| crystal | space group | theory | average volume per atom [Å³/atom] |
|---|---|---|---|
| rhombohedral NaHgF$_2$ | R-3m | DFT-PBEsol | 16 |
| tetragonal B$_2$AsBi | P-4m2 | PBE+D3(BJ) | 17 |